alpha-Al2O3 in R-3c, Ga on Al's site next to Zr on Al's site, charge 0, spin 1/2, about C1 symmetry, nucleus: O with 3 Al at 1.82 to 1.94 Å and 1 Zr at 2.09 Å, 2.09 Å from the atom with the most spin
functional: r2SCAN on HSE06 geometries
remark: this charge is never the stable one; in a test radical the isotropic part was over 25% off the all-electron value
a_iso(¹⁷O): -4.77 MHz
¹⁷O anisotropic HFCC A_aniso (A∥ = A_iso + 2A_aniso): -5.21 MHz

ferroelectric orthorhombic hafnia, nearest-neighbor Ti_Hf–Y_Hf pair, charge 0, spin 1/2, about C1 symmetry, nucleus: O with 1 Ti at 1.88 Å, 1 Hf at 2.22 Å and 1 Y at 2.55 Å, 2.25 Å from the atom with the most spin
functional: PBEsol on HSE06 geometries
remark: a lower, rearranged state exists; the electron may be partly the host's own
a_iso(¹⁷O): -29.1 MHz
¹⁷O anisotropic HFCC A_aniso (A∥ = A_iso + 2A_aniso): -53.0 MHz
nuclear quadrupole coupling constant of ¹⁷O: -4.87 MHz
spin density integrated over the atom's Voronoi cell: 0.350 electrons

monoclinic zirconium dioxide in P21/c, monoclinic, nearest-neighbor N_O–F_i pair, charge -1, spin 1/2, on the O site with 3 Zr at a mean 2.09 Å, about C1 symmetry, nucleus: O with 4 Zr at 2.13 to 2.33 Å, 2.67 Å from the atom with the most spin
functional: PBEsol on HSE06 geometries
remark: this charge is never the stable one
a_iso(¹⁷O): -12.0 MHz
¹⁷O anisotropic HFCC A_aniso (A∥ = A_iso + 2A_aniso): -4.40 MHz
nuclear quadrupole coupling constant of ¹⁷O: -0.96 MHz
spin density integrated over the atom's Voronoi cell: 0.027 electrons

rutile germania in P42/mnm, tetragonal, point defect W_Ge, charge +1, spin 1/2, about D2h symmetry, nucleus: O with 3 Ge at 1.87 to 1.91 Å, 4.42 Å from the atom with the most spin, mean of 8 alike
functional: r2SCAN on HSE06 geometries
remark: in a test radical the isotropic part was over 25% off the all-electron value
a_iso(¹⁷O): -1.13 MHz
¹⁷O anisotropic HFCC A_aniso (A∥ = A_iso + 2A_aniso): -0.45 MHz